Calculated properties

## KTaS$_{2}$ (space group P6$_{3}$/mmc, #194)
r2SCAN results
density: 5.95 g/cm³
energy above competing phases: 40 meV/atom
cohesive energy: 5.01 eV/atom

## HgGaCl$_{4}$ (space group P$\bar{1}$, #2)
HSE06 results
theoretical least direct gap: 3.83 eV

## Rb$_{3}$Ir$_{4}$Te$_{8}$ (space group R$\bar{3}$m, #166)
r2SCAN results
formation energy: -0.56 eV/atom

## Ag$_{2}$PdBr$_{3}$Cl$_{3}$ (space group P31m, #157)
HSE06 results
theoretical band gap: 0.80 eV